Simulation summary

crystal; symmetry; system; functional; remark; result
tetragonal ordered Sn0.25Ge0.75; P-4m2; -; OFR2; -; electronic density of states near the Fermi level (within about 0.2 eV) 0.037 states/eV per atom
cubic tellurium(VI) fluoride (TeF6); Im-3m; at 8 GPa; DD-PBE0; -; calculated smallest valence-to-conduction band gap at the same k-point 11.55 eV
orthorhombic ordered CaMg0.5Zn0.5Ga2Al; C222; -; DFT-r2SCAN; -; average nearest-neighbor distance around Zn (CN = 8) 2.786 angstrom
hexagonal Ru-Pd compound RuPd5; P-62m; +3% uniaxial strain along [11-20]; MACE-MPA-0 (machine-learned potential); without LO-TO splitting; highest Γ-point phonon frequency 175 1/cm